Simulation summary

Q: What does r2SCAN give for a (100)-oriented O2Ti-II surface (9.1 Å film)?
A: The surface energy γ is 1.46 J m⁻².
When O2Ti (rutile, P42/mnm) is measured, the mean surface energy is 2.2 J/m² (calorimetry).

Q: What does PBE give for a (11-20)-oriented AlTa surface [P-6m2] (5.9 Å film)?
A: The surface energy γ is 2.04 J m⁻².

Q: What does PBEsol give for a (11-20)-oriented N2NbTa surface [P-6m2] (8.9 Å film)?
A: The surface energy γ is 2.87 J m⁻².

Task: estimate the PET-MAD-S 1.6+D3(BJ) (machine-learned potential) result for the (11-20) surface of Al2PSb [R3m] (6.2 Å film).
Answer: surface energy γ 0.83 J m⁻²

Q: What does PBEsol give for a (11-20)-oriented As2GaIn2Sb surface [P3m1] (6.5 Å film)?
A: The surface energy γ is 0.49 J m⁻².

Q: What does PBE give for the (001) surface of TaW2 [Fmmm] (20.4 Å film)?
A: The surface energy γ is 3.16 J m⁻².

Q: What does PBEsol give for a (100)-oriented B2CoV surface [I-4m2] (5.9 Å film)?
A: The surface energy γ is 4.09 J m⁻².

Q: What does LDA give for a (010)-oriented Si4TiV surface [P21/m] (3.6 Å film) (remark: doubtful: it includes the strain energy of another functional's geometry)?
A: The surface energy γ is 2.03 J m⁻².

Q: What does PBEsol give for a (010)-oriented cotunnite-type CaH2 surface [Pnma] (3.6 Å film) (remark: doubtful: it includes the strain energy of another functional's geometry)?
A: The surface energy γ is 0.63 J m⁻².

Task: estimate the PBE+D3(BJ) result for a (10-10)-oriented As2In6P3Sb surface [P31m] (6.4 Å film) (remark: doubtful: it includes the strain energy of another functional's geometry).
Answer: surface energy γ 0.69 J m⁻²

Task: estimate the PBE result for a (110)-oriented NbP surface [I41md] (8.2 Å film) (remark: doubtful: it includes the strain energy of another functional's geometry).
Answer: surface energy γ 2.17 J m⁻²

Q: What does PBE give for a (100)-oriented As3Ga2In surface [Imm2] (6.1 Å film) (remark: doubtful: it includes the strain energy of another functional's geometry)?
A: The surface energy γ is 0.52 J m⁻².

Task: estimate the LDA result for the (100) surface of NbNiAl2 [I-4m2] (7.6 Å film) (remark: doubtful: it includes the strain energy of another functional's geometry).
Answer: surface energy γ 2.13 J m⁻²

Task: estimate the PBEsol result for a (100)-oriented GeMgO3 surface [C2/m] (21.3 Å film).
Answer: surface energy γ 0.94 J m⁻²

Q: What does rev-vdW-DF2 give for a (100)-oriented BaMgSi surface [P4/nmm] (4.6 Å film) (remark: doubtful: it includes the strain energy of another functional's geometry)?
A: The surface energy γ is 0.67 J m⁻².

Q: What does AM05 give for a (11-20)-oriented Cd2Te3Zn surface [P3m1] (6.8 Å film) (remark: doubtful: it includes the strain energy of another functional's geometry)?
A: The surface energy γ is 0.25 J m⁻².